Computed values

triclinic C₁₀H₁₇N₃O₅ (P1̄) was studied in r2SCAN+rVV10, where its hole effective mass at 13° from [11̄1̄] equals 22 m_0.

Within r2SCAN, orthorhombic europium hydride EuH₂ (Pnma) is found to have a c-axis hole effective mass of 20 m_0, an effective hole mass parallel to a of 35 m_0 and an effective mass of holes in the b direction of 36 m_0.

monoclinic sodium molybdenum bromide Na₃MoBr₇ (Cm) was studied in r2SCAN+U+rVV10, where its effective mass of holes in the b direction equals 12 m_0 and its effective hole mass along a direction tilted 26° from the c axis equals 16 m_0.

Within r2SCAN, tetragonal AgLaPF (P4/nmm) is found to have a hole effective mass in the ab plane of 0.25 m_0 and a c-axis hole effective mass of 4.0 m_0.

Within r2SCAN+rVV10, Cs2H2F (C2/m) is found to have a mh* (12° from c*) of 1.6 m_0, an effective mass of holes in the b direction of 5.4 m_0 and an effective hole mass along a direction 12° from the a axis of 15 m_0.

Within r2SCAN, trigonal ZnCaSbH (P3m1) is found to have a hole effective mass in the ab plane of 0.21 m_0 and a c-axis hole effective mass of 1.1 m_0.

Within r2SCAN+rVV10, monoclinic TiFrPo₂ (C2/c) is found to have a c-axis hole effective mass of 3.2 m_0.

Rb3As2Br9 (P-3m1) was studied in r2SCAN+rVV10, where its hole effective mass in the ab plane equals 2.4 m_0 and its c-axis hole effective mass equals 0.49 m_0.

Within r2SCAN+rVV10, rhombohedral strontium mercury aluminum bromide SrHgAl₂Br₈ (R3̄) is found to have a hole effective mass in the ab plane of 6.1 m_0.

Within r2SCAN, orthorhombic CuLaCaSeS₂ (Cmcm) is found to have an effective hole mass parallel to a of 0.73 m_0, a c-axis hole effective mass of 2.2 m_0 and an effective mass of holes in the b direction of 15 m_0.

Within r2SCAN+U, tetragonal zinc molybdenum oxide ZnMo₈O₁₀ (I4₁) is found to have a hole effective mass in the ab plane of 0.69 m_0.

Within r2SCAN+rVV10, C14H12Br2O2 (P-1) is found to have an effective hole mass along a direction tilted 7° from the c axis of 3.1 m_0, an effective hole mass along a direction 6° from the a axis of 4.0 m_0 and an effective hole mass at 7 degrees from the direction perpendicular to the a–c plane of 19 m_0.

Within r2SCAN+U+rVV10, monoclinic plutonium vanadium chloride PuVCl₅ (P2₁/m) is found to have an effective mass of holes in the b direction of 3.1 m_0.

Within r2SCAN+U, MnO(SO4) (P-1) is found to have a c-axis hole effective mass of 0.40 m_0.

Within r2SCAN+U, monoclinic calcium iron tantalum oxide CaFeTaO₅ (C2/c) is found to have an effective hole mass mh parallel to [101] of 1.5 m_0, a hole effective mass at 5° from [101̄] of 29 m_0 and an effective mass of holes in the b direction of 31 m_0.

Within r2SCAN+U, monoclinic manganese chromium oxide Mn₂CrO₄ (C2/c) is found to have an effective mass of holes in the b direction of 2.3 m_0, a mh* (9° from c*) of 2.5 m_0 and an effective hole mass along a direction 9° from the a axis of 16 m_0.

tetragonal cesium cadmium fluoride Cs₃Cd₂F₇ (I4/mmm) was studied in r2SCAN, where its hole effective mass in the ab plane equals 1.5 m_0.

orthorhombic calcium bismuth sulfide Ca₄BiS₂ (Cmcm) was studied in r2SCAN+rVV10, where its effective mass of holes in the b direction equals 1.1 m_0, its c-axis hole effective mass equals 1.6 m_0 and its effective hole mass parallel to a equals 3.1 m_0.

Within r2SCAN+rVV10, trigonal CeLaGeI₂ (P3m1) is found to have a hole effective mass in the ab plane of 44 m_0.

Within r2SCAN+U, orthorhombic magnesium iron aluminum oxide MgFeAlO₄ (Imma) is found to have an effective hole mass parallel to a of 0.72 m_0, a c-axis hole effective mass of 5.3 m_0 and an effective mass of holes in the b direction of 12 m_0.

rhombohedral potassium thallium lead chloride KTlPb₂Cl₆ (R3) was studied in r2SCAN+rVV10, where its hole effective mass in the ab plane equals 0.69 m_0 and its c-axis hole effective mass equals 0.94 m_0.

Within r2SCAN, tetragonal lanthanum palladium oxide La₂PdO₄ (P4/ncc) is found to have a hole effective mass in the ab plane of 23 m_0 and a c-axis hole effective mass of 0.46 m_0.

Within r2SCAN, tetragonal Cs₃InGa₈ intermetallic (I4̄m2) is found to have a hole effective mass in the ab plane of 0.16 m_0 and a c-axis hole effective mass of 1.0 m_0.

monoclinic sodium lead cerium sulfide NaPb₂CeS₄ (P2/m) was studied in r2SCAN+rVV10, where its effective mass of holes in the b direction equals 26 m_0.